Simulation summary

A 2D slab of Pd1 Pt3 S8 (R-3m) (layer count 1) was studied in PET-MAD-S 1.6+D3(BJ) (machine-learned potential), where its formation energy equals -0.38 eV per atom.

A neutral Pt vacancy defect (Vac_Pt) (5-fold site) in Ba1 Ga2 Pt2 (P4/nmm) (calculated in a cell of 30 atoms) was studied in HISS, where its density of states within about 0.4 eV of the Fermi level equals 0.413 states/eV per atom.